First-principles data

DFT-LDA run on Ti2CO (P-3m1, trigonal) finished: density of states within about 0.4 eV of the Fermi level = 0.469 states/eV per atom
DFT (PBEsol) run on CuPt2NiCo2 (I4/mmm, tetragonal) finished: density of states within about 0.4 eV of the Fermi level = 0.980 states/eV per atom, spin polarisation near the Fermi level = -50.81 %, shear modulus (Hill average) = 105.0 GPa, Young's modulus (Hill average) = 274.0 GPa, highest zone-centre vibration of the computed cell = 271.3 cm⁻¹, largest spin moment on one atom = 1.843 μB
r2SCAN+rVV10 run on Ag2CaSnSe4 (I-42m) finished: calculated smallest direct gap = 0.987 eV
r2SCAN+rVV10 run on Pd7V (Fm-3m, cubic) finished: net moment = 0.17 μB per atom
HSE06+D3(BJ) run on P2Te2S (R-3m, rhombohedral) finished: elastic constant C33 = 65.11 GPa, elastic constant C44 = 30.40 GPa, Poisson's ratio (Hill average) = 0.194, longitudinal speed of sound in a polycrystal = 4.436 km/s, transverse speed of sound in a polycrystal = 2.732 km/s, elastic Debye temperature = 323.6 K
PET-MAD-S 1.6+D3(BJ) (machine-learned potential) run on Al4S4TeSe (Cm, monoclinic) finished: shear modulus (Hill average) = 20.39 GPa, Young's modulus (Hill average) = 50.66 GPa, highest zone-centre vibration of the computed cell = 495.2 cm⁻¹, energy of mixing from Al2S2Se and Al2S2Te in the C2/m structure = 4.231 meV/atom, Poisson's ratio (Hill average) = 0.242
evGW0@r2SCAN run on TiSiC2 (P-4m2, tetragonal) finished: calculated smallest direct gap = 0.974 eV
hybrid DFT (HSE06) run on InGa4P3As2 (R3m) finished: calculated band gap = 1.57 eV